First-principles data

Compound & Symmetry & System & Functional & Remark & Resonant phonon-scattering frequency [THz] \\
\hline
4H-silicon carbide & P6$_{3}$mc, hexagonal & Ir-for-Si substitution, 4H, hexagonal Si site, charge state +1 & r²SCAN + T-matrix & not checked against measurements; the defect's scattering is probably a little low; a weak resonance can come from the cell's size & 3.5 \\